Simulation summary

Calculations on an ultrathin sheet of rhombohedral NiTe (nickel monotelluride) (R3m) (2 layers) with HSE06+D3(BJ) yield a density of states within about 0.2 eV of the Fermi level of 0.550 states/eV per atom.